Simulation summary

Within PBEsol, Cu₄SnGeS₂Te₄ (space group Pmn2₁) (2 + 2 superlattice) is found to have a volume of 24.1 Å³ per atom. Within PET-OMAD-S (machine-learned potential), Hf₆CN (space group P312) is found to have a volume of 17.2 Å³ per atom.